Calculated properties

Q: What does GGA-PBEsol give for the band of the O-H stretch of hydrogen-bonded OH bonded to Si (the lower in wavenumber of 2 such; one mode per cell) at the reacting site before the step O-H* + Si(nPr)(OMe)3 → O-Si(OMe)3* + C3H8 on amorphous SiO2 surface carrying 4.1 × 10¹⁴ OH/cm² (cell covering 1.5 square nanometres) (remark: not checked against measurements; one small patch, and a learned potential made the glass; rough, from few k-points)?
A: The in-plane infrared intensity I_x + I_y per cell is 2600 km/mol.

Q: What does rev-vdW-DF2 give for the band of the C-H stretch of CH3 bonded to N (the lower in wavenumber of 2 such; 2 modes per cell) at the reacting site before the step NMe2* → NMe* + CH3* (earlier: NMe2 is adsorbed alone) on Ru(0001) with no preadsorbed species (cell covering 1.0 square nanometres) (remark: not checked against measurements)?
A: The infrared intensity I_⊥ (per cell, field perpendicular to the surface plane) is 16 km/mol.

Task: estimate the rev-vdW-DF2 result for the band of the Mo-O stretch of O bonded to C and three Mo (the higher in wavenumber of 2 such; one mode per cell) at the reacting site before the step OMe* → H2C=O* + H* (earlier: OMe is adsorbed alone) on Mo(110) with no preadsorbed species (cell covering 1.1 square nanometres) (remark: not checked against measurements).
Answer: infrared intensity I_⊥ (per cell, field perpendicular to the surface plane) 0.0 km/mol

Q: What does r²SCAN+rVV10 give for the band of the skeletal bend at C bonded to four Si (mixed with the motion of the slab's own bonds; symmetric Si-C stretch of C bonded to four Si; one mode per cell) at the reacting site after the step Si2H6(g) → Si2H5* + H* (at the two atoms of one dimer (bare Si and bare C)) on bare Si(001)-2×1 (cell covering 2.4 square nanometres) (remark: not checked against measurements; the product may have lower forms)?
A: The infrared intensity I_⊥ (per cell, field perpendicular to the surface plane) is 0.1 km/mol.

Task: estimate the GGA-PBEsol result for the band of the Hf-O stretch of OH bonded to Hf and In (mixed with the bend of OH bonded to Ga and In; one mode per cell) at the reacting site before the step O-H* + O-HfCl3* → (O)2HfCl2* + HCl (earlier: HfCl4 binds at O-H and loses Cl as HCl) on amorphous InGaZnO4 surface carrying 6.9 × 10¹⁴ OH/cm² (cell covering 1.2 square nanometres) (remark: not checked against measurements; one small patch, and a learned potential made the glass; rough, from few k-points).
Answer: in-plane infrared intensity I_x + I_y per cell 280 km/mol

Q: What does r²SCAN+rVV10 give for the band of the O-H stretch of weakly hydrogen-bonded OH bonded to two Al (one mode per cell) at the reacting site after the step O-SiMe3* + TiCl4 → O-TiCl3* + SiMe3Cl (earlier: SiMe3(NMe2) binds at O-H and loses NMe2 as HNMe2) on hydroxyl-covered (0001) face of alpha-Al2O3 with 15.3 bridged OH groups/nm² (cell covering 1.4 square nanometres) (remark: not checked against measurements; the product may have lower forms)?
A: The infrared intensity I_⊥ (per cell, field perpendicular to the surface plane) is 46 km/mol.

Q: What does rev-vdW-DF2 give for the band of the scissor of NH2 bonded to Si (2 modes per cell) at the reacting site after the step N-H* + Si(nPr)(OMe)3 → N-Si(nPr)(OMe)2* + MeOH on (0001) face of beta-Si3N4 carrying 6.0 NH2 sites and 6.0 NH sites per nm² (cell covering 1.5 square nanometres) (remark: not checked against measurements; the product may have lower forms)?
A: The infrared intensity I_⊥ (per cell, field perpendicular to the surface plane) is 24 km/mol.

Task: estimate the r²SCAN+rVV10 result for the band of the Mo-Cl stretch of Cl bonded to Mo (one mode per cell) at the reacting site after the step MoCl5 → MoCl4* + Cl* on adsorbate-free monoclinic HfO2(-111) (cell covering 1.3 square nanometres) (remark: not checked against measurements; the product may have lower forms).
Answer: infrared intensity I_⊥ (per cell, field perpendicular to the surface plane) 70 km/mol

Task: estimate the rev-vdW-DF2 result for the band of the symmetric Ir-O stretch of OH bonded to two Ir (one mode per cell) at the reacting site before the step OH* → O* + H* (earlier: OH is adsorbed alone) on Ir(111) with no preadsorbed species (cell covering 1.0 square nanometres) (remark: not checked against measurements).
Answer: infrared intensity I_⊥ (per cell, field perpendicular to the surface plane) 5.3 km/mol